r²SCAN gives the monoclinic Mg$_2$CdTe$_3$(010) surface (space group Cc) a surface energy per unit area of 0.33 J/m2.

r²SCAN predicts that the (312) surface of Li6Cu4Zn4BeSi5S20 (space group I-4) (remark: may be polar) has a surface energy per unit area of 0.72 J/m2.

an optimally tuned hybrid (PBE-based) predicts that Zn2InAsTe2 (space group P3m1) has a tuned short-range Fock exchange fraction α of 33.9 % and a spread of the WF selected for tuning of 3.53 Å².

r²SCAN gives rhombohedral MnCo$_3$Si$_4$ (space group R3) a shear elastic modulus of 140 GPa and a Young's modulus E of 349 GPa.

r²SCAN predicts that tetragonal BaCu$_2$O$_2$ (space group I4$_1$/amd) has a mean specific surface energy of the Wulff polyhedron of 0.71 J/m2, a dominant facet family's share of the equilibrium crystal shape (ECS) area of 35 %, an equilibrium morphology flatness of 1, an elongation of the crystal's equilibrium form of 1.03, a sphericity of the equilibrium crystal shape of 0.94 and a formation energy of a 5-nanometer particle of -1.401 eV per atom.

r²SCAN gives orthorhombic AgAl$_3$P$_2$S$_2$ (space group Pmc2$_1$) a theoretical bandgap of 2.46 eV.

r²SCAN+rVV10 gives the orthorhombic B$_2$SO$_6$(013) surface (space group Ibam) a surface energy per unit area of 0.29 J/m2.

r²SCAN predicts that orthorhombic Al$_2$TiO$_5$ (space group Amm2) has a crystal density of 3.70 g/cm3, a decomposition energy (negative if stable) of 38 meV atom⁻¹ and a cohesive energy E$_c$ of 6.54 eV per atom. When Al2TiO5 (orthorhombic, Cmcm) is measured, the density is 3.62 g/cm³.

r²SCAN gives orthorhombic LaAl$_4$ (space group Imma) a cell volume per atom of 20.9 Å³/atom.

r²SCAN+rVV10 predicts that the trigonal Ba$_3$Pb$_6$Te$_2$Se$_7$(2-1-11) surface (space group P-31m) has a surface energy per unit area of 0.44 J/m2.

r²SCAN predicts that the orthorhombic Hf$_2$O$_3$S(010) surface (space group Pcca) has a surface energy per unit area of 0.44 J/m2.

band alignment (HSE06, as a correction to r²SCAN) gives the trigonal SrTa$_2$O$_6$(0001) surface (space group P-31m) (against: SiC) a CBO with respect to cubic SiC (HSE06) of 4.50 eV, a HSE06 VBO for holes coming from cubic SiC of -0.63 eV and a min(CBO, VBO) relative to cubic SiC (HSE06) of -0.63 eV.

a hydrogen-like model (on r²SCAN's band mass) predicts that F on O's site in Cd2SiO4 (space group Pnma) (remark: a hydrogen-like estimate) has a HSE06 fluorine donor ionization energy of 0.06 eV and a deepest defect transition level measured from the nearer of the VBM and CBM (HSE06) of 0.06 eV.

r²SCAN+rVV10 predicts that the orthorhombic RbAgZrTeSe$_2$(132) surface (space group Cmcm) has a surface energy per unit area of 0.48 J/m2.

r²SCAN predicts that trigonal Ir$_3$Ge$_2$ (space group P-3m1) (remark: with spin-orbit coupling) has a decomposition energy (negative if stable) of 109 meV atom⁻¹.

r²SCAN gives triclinic Ga$_7$RhTi$_8$O$_{28}$ (space group P1) an incompressibility of 86 GPa.

r²SCAN+U gives cubic CeNi$_{16}$Si$_7$O$_{32}$ (space group P-43m) a ΔE$_f$ of -2.06 eV per atom.

r²SCAN predicts that monoclinic HfTaNbC$_3$ (space group C2/m) has an incompressibility of 299 GPa.

HSE predicts that monoclinic Cs$_{11}$La$_{13}$N$_2$Se$_3$S$_{20}$ (space group Pm) has a theoretical bandgap of 1.90 eV.

r²SCAN predicts that the (110) surface plane of Zr2MoCN (space group P4/nmm, No. 129) has a work function φ of 3.59 eV.

the study of adsorption in HSE06 (starting from r²SCAN+rVV10's structures) predicts that the tetragonal MoRe$_2$As$_7$(112) surface (space group I4/mmm) has a hydrogen adsorption energy calculated with the HSE06 hybrid functional of -0.37 eV.

r²SCAN+rVV10 predicts that the hexagonal MgNb$_3$S$_6$(0001) surface (space group P6$_3$/mcm) has a surface energy per unit area of 0.83 J/m2.

r²SCAN predicts that Li2RhZn (space group F-43m) has a cell volume per atom of 13.1 Å³/atom.

r²SCAN predicts that the cubic Ca$_7$PbO$_8$(210) surface (space group Fm-3m) has a surface energy per unit area of 1.03 J/m2.

r²SCAN predicts that orthorhombic GdTiNbO$_6$ (space group Pna2$_1$) has a cell volume per atom of 12.0 Å³/atom.

r²SCAN predicts that tetragonal W$_2$Ge (space group P4/nmm) has a crystal density of 15.78 g/cm3, a decomposition energy (negative if stable) of 74 meV atom⁻¹, a cohesive energy E$_c$ of 6.53 eV per atom and a N(E$_F$) of 0.20 per eV per atom.

the study of doping limits (r²SCAN+rVV10, against HSE06's band edges) predicts that Mg30HgZnSe32 (space group Pm-3m) has a p-type dopability limit above the valence band edge of 0.18 eV, a CBM energy minus n-type Fermi-level pinning energy of 0.43 eV and a doping limit (lesser of n-type and p-type) of 0.18 eV.

r²SCAN+rVV10 predicts that CsScTe2 (space group I4/mcm) has a ΔE$_f$ of -1.37 eV per atom.

r²SCAN gives rhombohedral Sc$_6$Ti$_7$N$_{12}$ (space group R-3) a cell volume per atom of 10.7 Å³/atom.

r²SCAN gives rhombohedral Ca$_2$PbZrO$_6$ (space group R3) a cell volume per atom of 14.1 Å³/atom.

r²SCAN+rVV10 gives CaHg3Cd3O6(OH)Cl (space group C2/m) a cell volume per atom of 15.5 Å³/atom.

r²SCAN gives rhombohedral Ti$_{13}$Ir$_8$Sn$_3$O$_4$ (space group R-3m) a crystal density of 10.59 g/cm3, a cohesive energy E$_c$ of 6.31 eV per atom and a N(E$_F$) of 0.527 per eV per atom.